Simulation summary

With transition-state theory on optB88-vdW//r2SCAN+rVV10, we obtain for the reaction [C8H17S]* + MoCl5 → Cl* + [C8H17S]MoCl4* at a full inhibitor layer of 1-octanethiol (bound by OctSH → C8H17S* + ½ H2; 5.9 per nm²), less one molecule per cell, on bare Mo(110) (1.54 nm² cell, gas at 10 Pa) (remark: not checked against measurements; each molecule is taken to wait as the bound ion; from a constrained structure, not a true saddle; the rate leaves out the wait in a deeper state, so may be far too fast; the reference layer relaxed to a lower form; the top may be a constrained point on the way into the layer; with estimated vibrations) a log10 of the reverse rate constant in s⁻¹ at 400 °C of -11.0 and a decadic logarithm of the reaction probability per incident molecule at 400 °C of -3.8.
Calculations on single Rh atom on freestanding 1T-TiS2 monolayer with two S vacancies at nearest sites on opposite faces (at its adsorption site) with r2SCAN+rVV10 yield an electrons lost by Rh according to Bader charge analysis of -0.63 e, a r_min(Rh–S) of 2.33 Å and a r_min(Rh–Ti) of 2.42 Å.
With transition-state theory on optB88-vdW//r2SCAN+rVV10, we obtain for MoO2Cl2 adsorbed on a full inhibitor layer of trimethoxy(phenyl)silane (bound by SiPh(OMe)3 → SiC8H11O2* + CH3O*; 1.1 per nm²) on bare TiN(100) (1.78 nm² cell) (remark: not checked against measurements; its electronic state is in doubt; with estimated vibrations) an Arrhenius activation energy Ea,des for desorption of the intact molecule, T = 400 °C of 4.68 eV, a decadic logarithm of the molecular desorption rate constant in s⁻¹ at 250 °C of -26.0, a decadic logarithm of the molecular desorption rate constant in s⁻¹ at 400 °C of -15.9 and a decadic logarithm of the molecular desorption rate constant in s⁻¹ at 550 °C of -9.5.
With ωB97M-V//r2SCAN+rVV10, we obtain for BH3 on α-cristobalite SiO2(101) with 2.4 trimethylsiloxy and 2.4 OH groups per nm² (coverage 0.61 × 10¹⁴ cm⁻², molecular state) (remark: not checked against measurements; distant slab atoms move, so it may depend on the cell's size; one of several forms of this termination; at best metastable, as a reacted form is lower in r2SCAN+rVV10) an adsorption energy with respect to 1/2 B2H6(g) of 0.17 eV.
With PBE0-D3(BJ), we obtain for the gas-phase reaction Si(NMe2)(OiPr)3 → Si(OiPr)3 + NMe2 a r(Si-N), leaving ligand, reactant geometry of 1.703 Å, a total Mayer-Wiberg bond order to the leaving ligand of 0.83, a k_rel (relaxed force constant) of the bond undergoing dissociation of 448 N/m, a Bader charge of the leaving ligand in the reactant of -0.78 e and a De to unrelaxed fragments of 428 kJ/mol.
Calculations on the asymmetric 52.2° grain boundary (3 -4 0)/(2 -11 10) (Σ75) in fcc Au with PBEsol with spin–orbit coupling + Landauer transport (remark: the same calculation in r2SCAN missed its lab check; may depend on the cell's size; may not be converged) yield a Sharvin-corrected specific resistance of 0.296 fΩ m², a mean reflection coefficient for electrons of 20.9 % and a Landauer conductance per unit cross-sectional area of 0.7070 ×10¹⁵ S/m².
Calculations on As-site H (H_{As}) in zinc-blende boron monoarsenide (1×10²⁰ cm⁻³ neutral defects, H displaced from the lattice site after relaxation) with r2SCAN + T-matrix and Boltzmann transport (remark: this method missed its lab check) yield an average phonon-defect scattering rate at 1.5 THz of 1.2 ns⁻¹, an average phonon-defect scattering rate at 2 THz of 4.1 ns⁻¹, an average phonon-defect scattering rate at 3 THz of 28 ns⁻¹, an average phonon-defect scattering rate at 4 THz of 99 ns⁻¹, an average phonon-defect scattering rate at 6 THz of 89 ns⁻¹ and an average phonon-defect scattering rate at 8 THz of 86 ns⁻¹.
With rev-vdW-DF2//r2SCAN+rVV10, we obtain for the reaction PH2* → PH* + H* (decomposition of an adsorbed fragment; the group's H moves to a surface Si atom that is two bonds from its site, and its P atom bonds to a surface Si atom that is bonded to its site) at the two atoms of one dimer (Si-PH2 and Si-H) on otherwise clean Si(001)-2×1 in which one P atom sits in the nearest like top site that has no bond to the site (surface cell area 2.36 nm²) (remark: r2SCAN+rVV10 missed its lab check on barriers; a bare dimer is flat rather than buckled in some state; a structure isn't fully relaxed; its electronic state is in doubt) an activation energy of 0.96 eV and a reverse reaction barrier of 0.92 eV.